Calculated properties

KFe2IO6 [R3]
functional: SevenNet-0 (machine-learned potential)
remark: doubtful: the cell is unstable against strain in DFT
bulk modulus: 56 GPa

InV3 [Cmmm, No. 65]
functional: HSE06
remark: doubtful: the cell is unstable against strain in DFT
bulk modulus: 154 GPa